Computed values

P63/mmc V2AlC (0001)/P63/mmc Ru (10-11) stack
functional: r²SCAN+rVV10
ideal work of separation (W_sep): 6.30 J/m²
minimum distance across the interface d_min: 2.34 Å
ΔΦ (film relative to the substrate): -0.218 eV